[RPBE//rev-vdW-DF2] H₂(ads) → 2 H(ads) on Si-terminated TaSi₂(101̄2), Cl precoverage 9.2 nm⁻², surface cell area 1.53 nm² (remark: the surface itself rearranges; the layer rearranges into a lower form than its reference; the layer has a lower arrangement that the search missed; counts from the reactant's rearranged layer; the top may be too high, as its layer is in a higher form than the reactant's; may include a further rebuilding of the surface; the layer is metastable; getting through the layer probably has a higher barrier): activation barrier from the adsorbed reactant = 0.68 eV